Calculated properties

| Formula | Space group | Theory | Result |
|---|---|---|---|
| IrNi2ZnO6 | R3, rhombohedral | HSE06 hybrid DFT | sizes of the largest moments within atomic spheres (Ni) 1.63 μB; sizes of the largest moments within atomic spheres (Ir) 1.10 μB; sizes of the largest moments within atomic spheres (O) 0.19 μB |
| Pb2ZnF6 | P42/ncm | r²SCAN shifted to the HSE06 gap | onset of direct absorption at 1 per μm 6.76 eV; computed onset above band gap 0.88 eV; onset of direct absorption at 10 per μm 7.00 eV; direct absorption at 589 nm 0.00 per μm; efficiency of an ideal solar cell 0.5 μm thick by direct absorption 0.0 % |
| CuSc3Y3Te2 | P-62m, hexagonal | r2SCAN meta-GGA | interband ε2 (3 eV) 9.9; interband ε2 (5 eV) 6.1 |
| Pt5Pd2Sb | Pbam, orthorhombic | r2SCAN meta-GGA | absorption of a small sphere in water (400 to 700 nm) 15 μm²/μm³; absorption of a small sphere in water (700 to 1350 nm) 3.5 μm²/μm³ |
| CrMnRuSb | F-43m | r2SCAN meta-GGA | nearest neighbours (Cr–Sb) 2.71 Å; nearest neighbours (Mn–Ru) 2.71 Å |
| IrV2S4 | C2/m | r2SCAN meta-GGA | nearest neighbours (V–S) 2.35 Å; nearest neighbours (Ir–S) 2.37 Å |
| Al4Ni3Co | P4/mmm, tetragonal | r2SCAN meta-GGA | net moment 0.0 μB/atom |
| Rh2AgTe4 | Fd-3m, cubic | r²SCAN+rVV10 | colour CIELAB (L*) 74; colour CIELAB (a*) 1; colour CIELAB (b*) 3; colour CIELAB (C*) 3 |
| Cd3CuBr8 | C2/m, monoclinic | r²SCAN+rVV10 | volume 28 Å³/atom |
| SnNi6Y12 | Im-3, cubic | r2SCAN meta-GGA | electrons outside the atoms per formula unit 1.36 |
| Cu2Ni5Co | I4/mmm, tetragonal | r2SCAN meta-GGA | states at the Fermi level 0.61 per eV per atom |
| In4MnCaO8 | R3m, rhombohedral | r²SCAN+U | mean Bader basin volume (Ca) 13.1 Å³; mean Bader basin volume (Mn) 10.0 Å³; mean Bader basin volume (In) 12.8 Å³; mean Bader basin volume (O) 14.7 Å³ |